DFT results

According to harmonic transition-state theory on RPBE//rev-vdW-DF2, the surface reaction RuCl2(CO)3(ads) + Zn(C2H5)(ads) → Zn(C2H5)Cl(ads) + RuCl(CO)3(ads) on Ru(0001) (remark: only an estimate, as no saddle converged; a reactant or product has no intact minimum) has a log10 of the forward rate coefficient in s⁻¹ per surface site at 200 °C, for unit coverages of the reactants of -0.7, a log10 of the forward rate coefficient in s⁻¹ per surface site at 300 °C, for unit coverages of the reactants of 1.5 and a log10 of the forward rate coefficient in s⁻¹ per surface site at 400 °C, for unit coverages of the reactants of 3.1. According to harmonic transition-state theory on rev-vdW-DF2, the reaction Mo((CH3)3CN)2Cl* → Mo((CH3)3CN)2* + Cl* on Mo(110) (remark: this method missed its lab check on barriers; the barrier may be too low, as DFT didn't follow the whole path) has a 200 °C forward rate constant, log10(k/s⁻¹) of 10.5, a 300 °C forward rate constant, log10(k/s⁻¹) of 10.8 and a 400 °C forward rate constant, log10(k/s⁻¹) of 11.0. At the harmonic transition-state theory on r2SCAN+rVV10//rev-vdW-DF2 level, CH2CCHCH(a) → CH2CCHC(a) + H(a) on the Rh(111) facet (remark: the same calculation in rev-vdW-DF2 missed its lab check on barriers; the slab's lower magnetic state isn't used) shows a 200 °C forward rate constant, log10(k/s⁻¹) of 8.7, a 300 °C forward rate constant, log10(k/s⁻¹) of 9.5, a 400 °C forward rate constant, log10(k/s⁻¹) of 10.0 and a log₁₀(k_−1/s⁻¹), reverse step, per site with θ = 1 for each reacting adsorbate, T = 300 °C of 8.0. At the harmonic transition-state theory on RPBE//rev-vdW-DF2 level, SiH2(a) → SiH(a) + H(a) on the Ir(211) facet (remark: the saddle is mainly another motion than the bond's breaking) shows a 200 °C forward rate constant, log10(k/s⁻¹) of 11.4, a 300 °C forward rate constant, log10(k/s⁻¹) of 11.6, a 400 °C forward rate constant, log10(k/s⁻¹) of 11.7 and a log₁₀(k_−1/s⁻¹), reverse step, per site with θ = 1 for each reacting adsorbate, T = 300 °C of -2.3. At the harmonic transition-state theory on RPBE//rev-vdW-DF2 level, SiCl3F(a) → SiCl2F(a) + Cl(a) on the Si-terminated (10-12) face of TaSi2 (remark: the reactant is unbound in this method, so this means little) shows a 200 °C forward rate constant, log10(k/s⁻¹) of 4.3, a 300 °C forward rate constant, log10(k/s⁻¹) of 5.7 and a 400 °C forward rate constant, log10(k/s⁻¹) of 6.6. At the harmonic transition-state theory on rev-vdW-DF2 level, the reaction NbCp(CO)* → Nb(CO)* + (Cp)* on Si-terminated NbSi2(10-12) (remark: this method missed its lab check on barriers; the surface itself rearranges; the barrier may be too low, as DFT didn't follow the whole path) shows a 200 °C forward rate constant, log10(k/s⁻¹) of -17.3, a 300 °C forward rate constant, log10(k/s⁻¹) of -12.0, a 400 °C forward rate constant, log10(k/s⁻¹) of -8.2 and a log₁₀(k_−1/s⁻¹), reverse step, per site with θ = 1 for each reacting adsorbate, T = 300 °C of 0.0. At the harmonic transition-state theory on optB88-vdW//rev-vdW-DF2 level, the reaction W((CH3)3CN)2(CH3NCH2)(N(CH3)2)* → W((CH3)3CN)2(N(CH3)2)* + CH3NCH2* on W(110) (remark: the same calculation in rev-vdW-DF2 missed its lab check on barriers; the barrier may be too low, as DFT didn't follow the whole path; an earlier saddle may be higher) shows a 200 °C forward rate constant, log10(k/s⁻¹) of 9.9, a 300 °C forward rate constant, log10(k/s⁻¹) of 10.5, a 400 °C forward rate constant, log10(k/s⁻¹) of 11.0 and a log₁₀(k_−1/s⁻¹), reverse step, per site with θ = 1 for each reacting adsorbate, T = 300 °C of 3.3. At the harmonic transition-state theory on r2SCAN+rVV10//rev-vdW-DF2 level, cleavage of iodine from surface-bound SiClI2, with SiClI and I both staying adsorbed, on C54-TiSi2(111) terminated by silicon (remark: the same calculation in rev-vdW-DF2 missed its lab check on barriers) shows a 200 °C forward rate constant, log10(k/s⁻¹) of 11.5, a 300 °C forward rate constant, log10(k/s⁻¹) of 11.6, a 400 °C forward rate constant, log10(k/s⁻¹) of 11.8 and a log₁₀(k_−1/s⁻¹), reverse step, per site with θ = 1 for each reacting adsorbate, T = 300 °C of 9.7. At the harmonic transition-state theory on optB88-vdW//rev-vdW-DF2 level, the reaction HCl* → Cl* + H* on Ni-terminated δ-Ni2Si(100) (axes b < a < c) (remark: the same calculation in rev-vdW-DF2 missed its lab check on barriers; the saddle is mainly another motion than the bond's breaking) shows a 200 °C forward rate constant, log10(k/s⁻¹) of 12.4, a 300 °C forward rate constant, log10(k/s⁻¹) of 12.5, a 400 °C forward rate constant, log10(k/s⁻¹) of 12.5, a log₁₀(k_−1/s⁻¹), reverse step, per site with θ = 1 for each reacting adsorbate, T = 300 °C of 4.4 and a log10 of the reactive sticking probability at 300 °C of 0.0. At the harmonic transition-state theory on RPBE//rev-vdW-DF2 level, the splitting of SiF2CH3* into CH3* and SiF2* on the Mo3Si(110) surface with silicon as the outermost layer shows a 200 °C forward rate constant, log10(k/s⁻¹) of 3.9, a 300 °C forward rate constant, log10(k/s⁻¹) of 5.4, a 400 °C forward rate constant, log10(k/s⁻¹) of 6.4 and a log₁₀(k_−1/s⁻¹), reverse step, per site with θ = 1 for each reacting adsorbate, T = 300 °C of 6.0. At the harmonic transition-state theory on rev-vdW-DF2 level, the reaction Ru(dmbd)(CO)* → Ru(dmbd)* + CO* on Ru/Si-terminated CsCl-type RuSi(110) (dmbd: 2,3-dimethylbutadiene) (remark: this method missed its lab check on barriers) shows a 200 °C forward rate constant, log10(k/s⁻¹) of 6.4, a 300 °C forward rate constant, log10(k/s⁻¹) of 7.5, a 400 °C forward rate constant, log10(k/s⁻¹) of 8.2 and a log₁₀(k_−1/s⁻¹), reverse step, per site with θ = 1 for each reacting adsorbate, T = 300 °C of 8.1. At the harmonic transition-state theory on RPBE//rev-vdW-DF2 level, CH3OH(ads) → CH3O(ads) + H(ads) on Si-terminated PtSi(011) (axes b < a < c) shows a 200 °C forward rate constant, log10(k/s⁻¹) of 10.3, a 300 °C forward rate constant, log10(k/s⁻¹) of 10.7, a 400 °C forward rate constant, log10(k/s⁻¹) of 11.0, a log₁₀(k_−1/s⁻¹), reverse step, per site with θ = 1 for each reacting adsorbate, T = 300 °C of -3.7 and a log10 of the reactive sticking probability at 300 °C of -4.0. At the harmonic transition-state theory on r2SCAN+rVV10//rev-vdW-DF2 level, the reaction Ru(tmm)(CO)2* → Ru(CO)2* + tmm* on Al-terminated RuAl(100) (tmm: trimethylenemethane) (remark: the same calculation in rev-vdW-DF2 missed its lab check on barriers; a bond is so stretched that an adsorbate may be little more than its pieces) shows a 200 °C forward rate constant, log10(k/s⁻¹) of 9.7, a 300 °C forward rate constant, log10(k/s⁻¹) of 10.4 and a 400 °C forward rate constant, log10(k/s⁻¹) of 10.8. At the harmonic transition-state theory on RPBE//rev-vdW-DF2 level, Si2Cl6* → SiCl2SiCl3* + Cl* on Ni/Si-terminated NiSi(111) (remark: the reactant is unbound in this method, so this means little) shows a 200 °C forward rate constant, log10(k/s⁻¹) of 3.1, a 300 °C forward rate constant, log10(k/s⁻¹) of 4.7 and a 400 °C forward rate constant, log10(k/s⁻¹) of 5.9. According to harmonic transition-state theory on r2SCAN+rVV10//rev-vdW-DF2, the AlHI* → AlI* + H* step on the Al-terminated γ-TiAl(110) slab (remark: the same calculation in rev-vdW-DF2 missed its lab check on barriers; no saddle, as the path falls straight to the products; the slab's lower magnetic state isn't used) has a 200 °C forward rate constant, log10(k/s⁻¹) of 11.8, a 300 °C forward rate constant, log10(k/s⁻¹) of 11.9, a 400 °C forward rate constant, log10(k/s⁻¹) of 12.0 and a log₁₀(k_−1/s⁻¹), reverse step, per site with θ = 1 for each reacting adsorbate, T = 300 °C of 6.9. At the harmonic transition-state theory on optB88-vdW//rev-vdW-DF2 level, SiHI* → SiI* + H* on Co/Si-terminated CoSi(100) (remark: the same calculation in rev-vdW-DF2 missed its lab check on barriers; a bond is so stretched that an adsorbate may be little more than its pieces) shows a 200 °C forward rate constant, log10(k/s⁻¹) of 12.0, a 300 °C forward rate constant, log10(k/s⁻¹) of 12.2 and a 400 °C forward rate constant, log10(k/s⁻¹) of 12.3.